First-principles data

r2SCAN+rVV10 run on a bilayer of HfSSe (S-Hf-Se from the bottom) on GaSe sliding from AbbA BaC to AbbA CbA stacking, sites lettered from the bottom, anions in capitals, strained to a common lattice (remark: not checked against measurements; the shear stress is rough) finished: peak interlayer shear stress (out of AbbA CbA stacking) = 326 MPa